compound & case & method & shortest Bi-Bi internuclear distance in the cluster [Å] & shortest distance to a surface Ga atom [Å] & Q$_{Bader}$ of the cluster [e] & cluster-projected net spin moment, Hirshfeld scheme [μ_B] & cluster/support interaction energy with the isolated cluster kept at its adsorbed geometry (positive for attraction) [eV] \\
\hline
a 6-atom Bi cluster on bare GaAs(110) & lowest heaped or upright form & r2SCAN+rVV10 & 3.01 & 2.69 & 0.44 & 0.0 & 6.50 \\